{"formula": "CaIrB", "sg": "P-6m2", "xc": "r2SCAN", "transparency bandwidth above the lowest plasmon energy [eV]": 0.00, "width of the hyperbolic energy window [eV]": 0.37, "CIELAB chroma C*_ab": 15, "color coordinate L*": 69, "a* value": -4, "CIELAB yellow-blue coordinate b*": -14}
{"formula": "C2 N2 Nb1 Zr3", "sg": "R-3m, rhombohedral", "xc": "r2SCAN", "transparency bandwidth above the lowest plasmon energy [eV]": 0.00, "width of the hyperbolic energy window [eV]": 0.00, "CIELAB chroma C*_ab": 41, "color coordinate L*": 70, "a* value": 24, "CIELAB yellow-blue coordinate b*": 34}
{"formula": "ThHfN2", "sg": "R-3m", "xc": "r2SCAN", "transparency bandwidth above the lowest plasmon energy [eV]": 0.00, "width of the hyperbolic energy window [eV]": 0.00, "CIELAB chroma C*_ab": 41, "color coordinate L*": 88, "a* value": -10, "CIELAB yellow-blue coordinate b*": 40}
{"formula": "SrCu2Si", "sg": "R-3m", "xc": "r2SCAN", "transparency bandwidth above the lowest plasmon energy [eV]": 0.00, "width of the hyperbolic energy window [eV]": 0.00, "CIELAB chroma C*_ab": 28, "color coordinate L*": 81, "a* value": -5, "CIELAB yellow-blue coordinate b*": 27}
{"formula": "Bi4 Na5", "sg": "I4/mmm, tetragonal", "xc": "r2SCAN+rVV10", "transparency bandwidth above the lowest plasmon energy [eV]": 0.00, "width of the hyperbolic energy window [eV]": 0.24, "CIELAB chroma C*_ab": 2, "color coordinate L*": 89, "a* value": -1, "CIELAB yellow-blue coordinate b*": 1}
{"formula": "Na1 S6 Th2", "sg": "Pmm2, orthorhombic", "xc": "r2SCAN+rVV10", "transparency bandwidth above the lowest plasmon energy [eV]": 0.68, "width of the hyperbolic energy window [eV]": 1.34, "CIELAB chroma C*_ab": 7, "color coordinate L*": 46, "a* value": 1, "CIELAB yellow-blue coordinate b*": -7}
{"formula": "In2 Li2 Zn1", "sg": "I41/amd, tetragonal", "xc": "r2SCAN", "transparency bandwidth above the lowest plasmon energy [eV]": 0.00, "width of the hyperbolic energy window [eV]": 0.00, "CIELAB chroma C*_ab": 35, "color coordinate L*": 74, "a* value": 33, "CIELAB yellow-blue coordinate b*": 11}
{"formula": "LuSe2S", "sg": "Cmcm", "xc": "r2SCAN", "transparency bandwidth above the lowest plasmon energy [eV]": 0.00, "width of the hyperbolic energy window [eV]": 2.71, "CIELAB chroma C*_ab": 14, "color coordinate L*": 86, "a* value": -5, "CIELAB yellow-blue coordinate b*": 13}
{"formula": "Ag2 Cl1 Cs2", "sg": "P4/mmm, tetragonal", "xc": "r2SCAN", "transparency bandwidth above the lowest plasmon energy [eV]": 1.10, "width of the hyperbolic energy window [eV]": 2.32, "CIELAB chroma C*_ab": 17, "color coordinate L*": 76, "a* value": -4, "CIELAB yellow-blue coordinate b*": 17}
{"formula": "K2 Pt1 Sr2", "sg": "R-3m, rhombohedral", "xc": "r2SCAN+rVV10", "transparency bandwidth above the lowest plasmon energy [eV]": 0.00, "width of the hyperbolic energy window [eV]": 0.00, "CIELAB chroma C*_ab": 26, "color coordinate L*": 75, "a* value": 0.00, "CIELAB yellow-blue coordinate b*": 26}
{"formula": "Mg1 Na1 Sn1", "sg": "P63/mmc, hexagonal", "xc": "r2SCAN+rVV10", "transparency bandwidth above the lowest plasmon energy [eV]": 0.00, "width of the hyperbolic energy window [eV]": 0.00, "CIELAB chroma C*_ab": 9, "color coordinate L*": 75, "a* value": 4, "CIELAB yellow-blue coordinate b*": -8}
{"formula": "TiOBr (titanium oxybromide)", "sg": "Pmmn, orthorhombic", "xc": "r2SCAN", "transparency bandwidth above the lowest plasmon energy [eV]": 0.31, "width of the hyperbolic energy window [eV]": 1.89, "CIELAB chroma C*_ab": 40, "color coordinate L*": 59, "a* value": 27, "CIELAB yellow-blue coordinate b*": 30}
{"formula": "NeHfCl3", "sg": "P63/mmc", "xc": "r2SCAN+rVV10", "transparency bandwidth above the lowest plasmon energy [eV]": 3.10, "width of the hyperbolic energy window [eV]": 2.13, "CIELAB chroma C*_ab": 49, "color coordinate L*": 62, "a* value": -6, "CIELAB yellow-blue coordinate b*": 48}
{"formula": "KCu8Se8", "sg": "I4/mmm", "xc": "r2SCAN+rVV10", "transparency bandwidth above the lowest plasmon energy [eV]": 0.13, "width of the hyperbolic energy window [eV]": 0.00, "CIELAB chroma C*_ab": 46, "color coordinate L*": 43, "a* value": 43, "CIELAB yellow-blue coordinate b*": -16}
{"formula": "Cl4 S2 Sc1 Y3", "sg": "P3m1, trigonal", "xc": "r2SCAN+rVV10", "transparency bandwidth above the lowest plasmon energy [eV]": 1.59, "width of the hyperbolic energy window [eV]": 1.45, "CIELAB chroma C*_ab": 9, "color coordinate L*": 69, "a* value": 5, "CIELAB yellow-blue coordinate b*": -7}
{"formula": "Cu4 K3 S4", "sg": "P2/m, monoclinic", "xc": "r2SCAN+rVV10", "transparency bandwidth above the lowest plasmon energy [eV]": 0.35, "width of the hyperbolic energy window [eV]": 0.65, "CIELAB chroma C*_ab": 6, "color coordinate L*": 47, "a* value": -1, "CIELAB yellow-blue coordinate b*": -6}
{"formula": "Bi4 Ca3 Sr1", "sg": "Pm-3m, cubic", "xc": "r2SCAN", "transparency bandwidth above the lowest plasmon energy [eV]": 0.00, "width of the hyperbolic energy window [eV]": 0.00, "CIELAB chroma C*_ab": 45, "color coordinate L*": 60, "a* value": 41, "CIELAB yellow-blue coordinate b*": 19}
{"formula": "Ba3 N1", "sg": "P63/mcm, hexagonal", "xc": "r2SCAN+D3", "transparency bandwidth above the lowest plasmon energy [eV]": 0.00, "width of the hyperbolic energy window [eV]": 0.00, "CIELAB chroma C*_ab": 21, "color coordinate L*": 49, "a* value": 4, "CIELAB yellow-blue coordinate b*": -21}
{"formula": "Li2 Mg1 Sn3", "sg": "P-3m1, trigonal", "xc": "r2SCAN", "transparency bandwidth above the lowest plasmon energy [eV]": 0.00, "width of the hyperbolic energy window [eV]": 0.00, "CIELAB chroma C*_ab": 12, "color coordinate L*": 97, "a* value": -3, "CIELAB yellow-blue coordinate b*": 11}
{"formula": "Ba1 Cu1 Si1", "sg": "P213, cubic", "xc": "r2SCAN", "transparency bandwidth above the lowest plasmon energy [eV]": 0.00, "width of the hyperbolic energy window [eV]": 0.00, "CIELAB chroma C*_ab": 4, "color coordinate L*": 76, "a* value": -3, "CIELAB yellow-blue coordinate b*": -2}
{"formula": "Al1 Ge1 K1", "sg": "P4/nmm, tetragonal", "xc": "r2SCAN+rVV10", "transparency bandwidth above the lowest plasmon energy [eV]": 0.14, "width of the hyperbolic energy window [eV]": 0.30, "CIELAB chroma C*_ab": 10, "color coordinate L*": 70, "a* value": 0.00, "CIELAB yellow-blue coordinate b*": -10}
{"formula": "Po6 Sr1 Te2", "sg": "P4/nmm, tetragonal", "xc": "r2SCAN", "transparency bandwidth above the lowest plasmon energy [eV]": 0.00, "width of the hyperbolic energy window [eV]": 0.81, "CIELAB chroma C*_ab": 4, "color coordinate L*": 97, "a* value": -1, "CIELAB yellow-blue coordinate b*": 4}
{"formula": "D03 Cu3Sn", "xc": "r2SCAN", "transparency bandwidth above the lowest plasmon energy [eV]": 2.40, "width of the hyperbolic energy window [eV]": 0.00, "CIELAB chroma C*_ab": 2, "color coordinate L*": 82, "a* value": -2, "CIELAB yellow-blue coordinate b*": -1}
{"formula": "Br6 Na1 O2 Os2", "sg": "Immm, orthorhombic", "xc": "r2SCAN", "transparency bandwidth above the lowest plasmon energy [eV]": 3.08, "width of the hyperbolic energy window [eV]": 0.94, "CIELAB chroma C*_ab": 1, "color coordinate L*": 64, "a* value": 1, "CIELAB yellow-blue coordinate b*": 1}